Computed values

compound  system  functional  remark  result
bare Si0.5Ge0.5(100), with buckled dimers (p(2×2))  Si atom (in Cl3Si; bonded to 3 Cl, and to Ge of the surface) of reacted SiCl4 (split into Cl3Si (on Ge) and Cl (on Si)), coverage 0.82 per nm²  HSE06 ΔSCF on r2SCAN+rVV10 geometries  not checked against measurements; one random arrangement of the alloy; other products may be lower  Si 2p3/2 CLS relative to Si coordinated to 4 Cl in an isolated SiCl4 molecule -2.93 eV
bare m-ZrO2(-111) surface  Si atom (bonded to 3 Cl and Si) of intact adsorbed Si2Cl6, at a coverage of 0.75/nm²  r2SCAN ΔSCF on r2SCAN+rVV10 geometries  not checked against measurements; at best metastable, as a reacted form is lower  Si 2p3/2 core-electron binding energy shift (ΔCEBE) relative to Si bound to 3 Cl and Si in an isolated Si2Cl6 molecule -1.68 eV; Si 2p3/2 BE shift due to initial-state effects (ref. Si bound to 3 Cl and Si in Si2Cl6 vapour) -0.56 eV; final-state contribution to the Si 2p3/2 core-level shift relative to Si bonded to 3 Cl and Si in gas-phase Si2Cl6 -1.12 eV
hydroxylated wurtzite ZnO(0001), with 5.6 bridging OH per nm²  Si atom (bonded to 3 H, and to O of the surface) of intact adsorbed SiH4, coverage 0.92 per nm²  PBEsol ΔSCF on r2SCAN+rVV10 geometries  not checked against measurements; the slab has an unscreened polarization field; at best metastable, as a reacted form is lower; a bond of the surface opens  Si 2p3/2 CLS relative to Si coordinated to 4 H in an isolated SiH4 molecule -2.96 eV
clean Pd(111)  Si atom (in Cl3Si; bonded to 3 Cl, and to 3 Pd of the surface) of reacted SiHCl3 (split into Cl3Si (on Pd) and H (on Pd)), at a coverage of 0.95/nm²  RPBE ΔSCF on r2SCAN+rVV10 geometries  not checked against measurements; other products may be lower  Si 2p3/2 CLS after adding the surface's pre-adsorption work function (ref. Si bonded to H and 3 Cl in SiHCl3 gas) -3.20 eV
clean Rh(111)  Si atom (bonded to 2 C and 2 Cl) of intact adsorbed SiMe2Cl2, at a coverage of 1.01/nm²  RPBE ΔSCF on r2SCAN+rVV10 geometries  not checked against measurements; at best metastable, as a reacted form is lower  core-level Si 2p3/2 binding-energy shift (relative to Si bonded to 2 C and 2 Cl in gaseous SiMe2Cl2, after adding the adsorbate-free surface's work function) -0.84 eV